Computed values

Formula; System; Functional; Remark; Result
5-cation-layer unsupported (101) slab of polar Pmn2_1 HfO2; bare slab, face polarity assigned from the unrelaxed cut, indices in the 3.4 × 5.1 × 3.8 Å basis; PBEsol on r²SCAN+rVV10 geometries; "not checked against measurements; the film left that phase as it relaxed, and what it became depends on the search"; "excess energy per surface area (mean of both faces, relative to the crystal) 1.425 J/m²; energy relative to the bulk monoclinic (P21/c) phase 580.0 meV per cation; vacuum level at the polarization's positive face minus that at its negative face -0.04 eV"
t-ZrO2 (001) slab in vacuum (P42/nmc, 6 cation layers); Miller indices referred to a 3.6 × 3.6 × 5.2 Å cell, 1 NH3 adsorbed per 26 Å² surface cell on each side; HSE06 on r²SCAN+rVV10 geometries; "not checked against measurements; the film left that phase as it relaxed, and what it became depends on the search"; "excess energy per surface area (mean of both faces, relative to the crystal and free NH3 at 0 K) 0.722 J/m²; energy relative to the bulk monoclinic (P21/c) phase and free NH3 at 0 K 289.4 meV per cation; energy change from the bare film (per NH3 taken up, negative if favorable) -0.889 eV"
unsupported (001) nanosheet comprising 6 cationic layers of orthorhombic Pca21-Hf0.5Zr0.5O2; polar axis c, Hf and Zr in alternate planes, at +1.5% biaxial strain, bare, faces named by its polarization as cut; LDA on r²SCAN+rVV10 geometries; "not checked against measurements; the film left that phase as it relaxed, and what it became depends on the search"; "excess energy per surface area (mean of both faces, relative to the equally strained crystal) 1.617 J/m²; energy relative to the bulk monoclinic (P21/c) phase without strain 547.5 meV per cation; vacuum level at the polarization's positive face minus that at its negative face 0.00 eV"